First-principles data

According to a mean-field microkinetic model on rev-vdW-DF2 (worse than guessing on published processes), ABC-type thermal IrAl ALD on Al/Ir-terminated IrAl(110) (A = IrF6, B = Al(N(CH3)2)3, C = H2) (doses: 10 Pa for 2 s then 100 Pa for 10 s then 100 Pa for 10 s, with 5 s purges) (remark: this model missed its lab check; saturation is unsure, as dense layers rebuild the surface; by-products leave only because the model's crowding weakens their binding; self-limited growth, off the film's composition, with solid AlF3 favoured) has a net number of Al atoms deposited per unit area per cycle at 300 °C of 0.00 atoms/nm² and a net number of Ir atoms deposited per unit area per cycle at 300 °C of 0.55 atoms/nm². According to ωB97X-D3(BJ), gaseous RuCl(OH)⁺ (quartet, cation of: chloro(hydroxo)ruthenium) has a harmonic vibrational wavenumber (mode 1 of 6, in increasing order) of 117 cm⁻¹, a harmonic vibrational wavenumber (mode 2 of 6, in increasing order) of 163 cm⁻¹, a harmonic vibrational wavenumber (mode 3 of 6, in increasing order) of 478 cm⁻¹, a harmonic vibrational wavenumber (mode 4 of 6, in increasing order) of 788 cm⁻¹, a harmonic vibrational wavenumber (mode 5 of 6, in increasing order) of 811 cm⁻¹ and a harmonic vibrational wavenumber (mode 6 of 6, in increasing order) of 3730 cm⁻¹. According to ωB97M-V//ωB97X-D3(BJ), gaseous NbO(OMe) (name: methoxooxoniobium) (remark: not checked against measurements) has an ionization energy without geometry relaxation of 7.19 eV and an adiabatic ionisation energy of 6.97 eV. According to ωB97M-V//ωB97X-D3(BJ), the dissociative attachment process e + TeOF4 → O⁻ + TeF4 in the gas phase (remark: not checked against measurements; unsure, as CCSD(T) disagrees) has a thermochemical reaction threshold ΔE(0 K) of 0.16 eV. At the r²SCAN+rVV10 level, an anatase TiO2 supercell of 12 formula units with 2 Ti replaced by Nd and 1 O vacancy (minimum-energy configuration among those examined, symmetry P1, at zero applied stress) (remark: not checked against measurements; the anatase cell is partly reconstructed) shows an avg. bond distance for Ti of 1.909 Å, a shortest bond distance involving titanium of 1.728 Å, an effective coordination number (ECoN) of Ti of 5.1, a largest titanium shift from the ideal position of 0.93 Å, an avg. bond distance for Nd of 2.394 Å and a shortest bond distance involving neodymium of 2.243 Å. At the DFT-r2SCAN level, an O atom (of a hydroxyl; neighbours In at 2.13 Å (which has 5 O), Zn at 2.16 Å (4 O), In at 2.22 Å (5 O); H at 0.976 Å; 0.98 Å from the defect) at interstitial H (charge +1; as a hydroxyl; nearest metals In at 2.6 Å, In at 2.7 Å, Zn at 2.9 Å, In at 3.2 Å and In at 3.3 Å) in amorphous In-Ga-Zn-O (In:Ga:Zn = 4:2:3) (remark: not checked against measurements; a learned potential made the glass; without the cell's charged background, about 0.2 eV higher per unit of positive charge; with the core hole its sign may differ) shows an initial-state ΔBE(O 1s) vs. the O mean in the defect-free film of 1.21 eV and an initial-state chemical shift of the O 1s XPS binding energy from the same atom's defect-free value of 1.87 eV. At the optB88-vdW//rev-vdW-DF2 level, the reaction acac* → CH3CCHC(CH3)O* + O* on Si-terminated CoSi2(111) (acac: acetylacetonate) (remark: the same calculation in rev-vdW-DF2 missed its lab check) shows an E_TS − E_IS, with the adsorbed reactant as initial state of 0.39 eV. At the rev-vdW-DF2//r²SCAN+rVV10 level, dichlorobis(cyclopentadienyl)hafnium adsorbed on a full inhibitor layer of butanethiol (bound by BuSH + OH* → C4H9S* + H2O; 3.3 per nm²) on a-HfO2 with an OH site density of 6.7 sites/nm² (cell footprint 1.19 nm²) (remark: not checked against measurements; one patch of a glass that a learned potential made) shows an energy change on adsorption of the intact molecule (negative if bound) of -0.74 eV. At the r²SCAN-D4//PBE0-D3(BJ) level, the gas-phase reaction Ru(EtCp)(dmpd) → Ru(dmpd) + EtCp (dmpd: 2,4-dimethylpentadienyl) (remark: not checked against measurements) shows a molar enthalpy of reaction at 298 K of 489.7 kJ/mol. According to optB88-vdW//rev-vdW-DF2, the reaction H2* → 2 H* on Si-terminated tetragonal MoSi2(112) precovered with 9.7 H per nm² (1.24 nm² cell) (remark: not checked against measurements; the surface itself rearranges) has a reaction energy for separately adsorbed reactants and products of 0.15 eV. At the r²SCAN-D4//ωB97X-D3(BJ) level, the dissociative attachment process e + GeHF → H⁻ + GeF in the gas phase (remark: not checked against measurements) shows a thermochemical reaction threshold ΔE(0 K) of 2.08 eV. According to r²SCAN+rVV10//rev-vdW-DF2, Si(CH3)3(N(C(CH3)(NCH3))(CH3)) adsorbed on Ir(111) (remark: the same calculation in rev-vdW-DF2 missed its lab check on binding energies) has a free energy of adsorption with harmonic vibrational contributions at 200 °C and 10 Pa of -0.68 eV, a free energy of adsorption with harmonic vibrational contributions at 300 °C and 10 Pa of -0.31 eV and a free energy of adsorption with harmonic vibrational contributions at 400 °C and 10 Pa of 0.06 eV.